First-principles data

Compound & Symmetry & Case & Functional & Remark & Result \\
\hline
Heusler Co2FeGe & Fm-3m & Sb_Ge center, 1 of 8 replaced & r2SCAN+rVV10 & doubtful & spin polarization near the Fermi level -11.64 % \\
CoNiCu2 & P3m1 & neutral Cu vacancy (next to 3 Co and 9 Cu), 36-atom cell & r2SCAN meta-GGA & - & DOS within ~0.4 eV of EF 0.706 states/eV per atom; spin polarization near the Fermi level -58.83 %; total spin magnetic moment of the cell 23 Bohr magnetons; maximum spin magnetic moment on a single atom 2.000 Bohr magnetons \\